Ca3LaSn12 in P4/mmm; LDA; DOS within ~0.4 eV of EF 0.441 states/eV per atom
ordered InP0.25Sb0.75 (11-20) surface in R3m, rhombohedral, 11.2 Å film; PBEsol; calculated Eg 0.6 eV
Fe3Pt (100) surface in I4/mmm, tetragonal, 9.1 Å film; PBEsol; E_surf 2.5 J m-2
GaAlNAs in P222_1, orthorhombic, neutral Al vacancy (V_Al), 32-atom cell, from the pure elements; PBEsol; ΔEf 2.1 eV
Si5C in Cmc2_1, orthorhombic, neutral Si vacancy (V_Si) (site 5 of 5), 60-atom cell; r²SCAN; DOS within ~0.4 eV of EF 0.060 states/eV per atom
CoRhPtAl4 in C2/m, monoclinic; optB88-vdW; DOS within ~0.4 eV of EF 0.345 states/eV per atom
TiCoSi4 in R-3m, rhombohedral; SevenNet-l3i5 (machine-learned potential) (remark: without LO-TO splitting); maximum zone-center phonon frequency (no LO-TO splitting) 441 cm⁻¹
BaPdP (11-20) surface in P-6m2, hexagonal, 10.4 Å film; PBEsol; work function φ 3.2 eV
Fr2ScTlBr6 in Fm-3m, cubic, neutral Sc-on-Br antisite defect (Sc_Br), 30-atom cell; r²SCAN; calculated widest gap in the density of states around EF 2.141 eV; calculated electronic gap between occupied and empty levels 0.206 eV
TiTe3 in P2_1/m, monoclinic; rev-vdW-DF2; DOS within ~0.4 eV of EF 0.410 states/eV per atom
ordered MgIn0.8Ga0.2 in P4/mmm, tetragonal, Cd replacing In (Cd_In) (site 2 of 2), 1 in 16; PBEsol; DOS within ~0.4 eV of EF 0.377 states/eV per atom
MgCu2In in Fm-3m, (110) surface, 6.6 Å film; r²SCAN; E_surf 1.0 J m-2
Pd2AgZn in Fm-3m, cubic, Fe replacing Pd (Fe_Pd), 1 in 16; PBEsol; substitution energy 1.8 eV
FrAg3S2 in P-3m1, trigonal, neutral interstitial Ag (Ag_i), 36-atom cell; BEEF-vdW (remark: doubtful: the moment doesn't fit the electron count, so bands are partly filled on this k-mesh); cell spin magnetic moment 0.557 μB; maximum spin magnetic moment on a single atom 0.103 μB
Rh2PtIn in P4/mmm, tetragonal, neutral Pt-on-Rh antisite defect (Pt_Rh), 32-atom cell; r²SCAN; DOS within ~0.4 eV of EF 0.823 states/eV per atom
AsSeCl, 2D slab; HSE06 (remark: doubtful); E_vac − E_VBM 6.1 eV
ordered InAs0.5Sb0.5 in P1, triclinic, Se replacing Sb (Se_Sb) (site 1 of 2), 1 in 8; r²SCAN (remark: doubtful); substitution energy -0.4 eV
LaRuPdSi2 in I-4m2, tetragonal, Ba replacing La (Ba_La), 1 in 9; r²SCAN+rVV10+SOC (remark: doubtful: it includes the strain energy of another functional's geometry); substitution energy 1.7 eV
MgLa4Cu in P4/mmm, tetragonal; PBEsol; V/N 29 Å^3/atom
BaBi2O6 in P-31m, trigonal; r²SCAN; calculated widest gap in the density of states around EF 1.919 eV; calculated electronic gap between occupied and empty levels 1.919 eV; vs expt.: optical gap 2.6 eV (diffuse reflectance)
Ti2CrCoPt2Al2 in P-4m2, Cu substituting for Pt (site 1 of 2), 1 in 8; PBEsol; DOS within ~0.4 eV of EF 0.668 states/eV per atom; spin polarisation in the vicinity of the Fermi level 12.93 %; cell spin magnetic moment 2.794 μB; maximum spin magnetic moment on a single atom 1.126 μB
Au3SbBi2, (100)-oriented slab, about 14 Å thick ({11-20} on the underlying hexagonal axes), with Pb for the outermost Bi; PBEsol; work function φ 4.1 eV
Ba2CuO3 in Immm, orthorhombic; PBEsol; a-axis length 3.765 angstrom; unit cell dimension b 4.088 angstrom; lattice parameter c 12.90 angstrom
Al3PAs2 (010) surface in Imm2, orthorhombic, 6.0 Å film; LDA; E_vac − E_VBM 5.7 eV